| compound | case | functional | remark | excess energy over the rutile-type (P42/mnm) bulk crystal [meV per cation] | energy of the parent bulk crystal relative to bulk rutile (P42/mnm) [meV per cation] |
|---|---|---|---|---|---|
| suspended 9-cation-layer-thick TiO2 membrane cut parallel to the (100) plane of anatase (I41/amd) | without adsorbed species | r2SCAN on r2SCAN+rVV10 geometries | not checked against measurements; these methods wrongly put other TiO2 phases below rutile | 157.9 | -42.5 |